Computed values

Crystal, Space group, Case, Method, Remark, Result
SrZrPd2, P4/mmm, "(110) surface, 9.6 Å film", r2SCAN+SOC, -, work function 2.89 eV
Ta2Ni2GeSi, Pmc21, "aluminum incorporated on the silicon sublattice (Al_Si), 1 out of 4", PBEsol, -, substitution energy 1.24 eV
KRh2P2, I4/mmm, "(100)-oriented surface, 5.8-Å-thick slab", r2SCAN, -, work function 4.12 eV
Ca2SnTe3, Immm, -, HSE06, -, theoretical smallest direct gap 1.635 eV
Ga2TeSe4, I4/m, -, r2SCAN, -, mean electron effective mass 0.26 m_e
Cd3Zn4O7, Cm, -, B1WC, -, theoretical widest gap near the Fermi level 1.345 eV; theoretical gap between filled and empty levels 1.345 eV
YRhIn, P-62m, -, r2SCAN, -, formation energy -0.85 eV/atom
Ba3Y2MoO9, P-3m1, "neutral antisite yttrium on the barium sublattice (Y_Ba) (site 1 of 2), 30-atom cell, μ_i = μ_i(pure element)", vdW-DF-cx, doubtful: it includes the strain energy of another functional's geometry, formation energy 1.99 eV
Nb7Rh, R-3m, "neutral antisite rhodium on the niobium sublattice (Rh_Nb) (site 1 of 3), niobium-rich, 32 atoms/cell", HSE06, doubtful: it includes the strain energy of another functional's geometry, formation energy 1.09 eV
InYAl2N4, P3m1, "+3% biaxial strain in the (0001) plane, indexed on the ordered cell", RS-DDH, -, theoretical widest gap near the Fermi level 2.482 eV; theoretical gap between filled and empty levels 2.482 eV
Sc2AlNbO7, Cm, "neutral vacant oxygen site (Va_O) (site 4 of 5), 33-atom cell, μ_i = μ_i(pure element)", r2SCAN, -, formation energy 6.28 eV
Ca5Mg4Al, P4/mmm, "(110) surface, 8.2 Å film", MS0, doubtful: it includes the strain energy of another functional's geometry, surface energy 0.63 J/m2
cubic double perovskite strontium aluminum niobate, -, "arsenic incorporated on the niobium sublattice (As_Nb), 1 out of 4", HSE06, -, theoretical widest gap near the Fermi level 4.510 eV; theoretical gap between filled and empty levels 4.510 eV
V5B2Ge, I4/mcm, "neutral B interstitial, 32-atom cell, from the pure elements", PBEsol, -, formation energy 1.36 eV
BiGaO3, Pnma, "(001)-oriented surface, 10.8-Å-thick slab", HSE06, -, mean distance to the nearest neighbour 1.959 Å; distance between the film's outermost nuclei 10.34 Å; shortest distance between two atoms 1.834 Å
ZrCd, P4/nmm, "(110)-oriented surface, 4.3-Å-thick slab", HISS, -, density of states within about 0.2 eV of the Fermi level 0.949 states/eV per atom
MgCdZn3Te5, Imm2, "(100)-oriented surface, 6.6-Å-thick slab", PET-MAD-S 1.6 (machine-learned potential), -, surface energy 0.37 J/m2
CdZn4Te5, I-4, "(100)-oriented surface, 19.4-Å-thick slab", HISS+SOC, -, electron affinity 3.77 eV
YNiZn3, P21/m, "(100)-oriented surface, 12.1-Å-thick slab", r2SCAN+rVV10, -, surface energy 1.27 J/m2
CuInSn, P4/nmm, "neutral antisite copper on the indium sublattice (Cu_In), supercell of 24 atoms", PBEsol, -, density of states within about 0.4 eV of the Fermi level 0.381 states/eV per atom
Ti4Pt4AlInSb2, I-4, -, HSE06, -, median energy of the optical transitions 3.512 eV; energy of mixing from Ti2Pt2InSb and Ti2Pt2AlSb in the I-42d structure -1.181 meV/atom
Ga2AlN2As, Imm2, "indium incorporated on the aluminum sublattice (In_Al), 1 out of 5", r2SCAN+D4, -, substitution energy 1.67 eV
Ca3Mg3In2Ga, -, "film with its surfaces parallel to the (10-10) planes, about 14 Å thick, orientation given in the ordered crystal's axes, with barium in place of the outermost calcium", WC, doubtful, density of states within about 0.2 eV of the Fermi level 0.642 states/eV per atom
WMoSiGe3, Cm, "(010) surface, 4.9 Å film", MACE-MPA-0 (machine-learned potential), -, surface energy 1.86 J/m2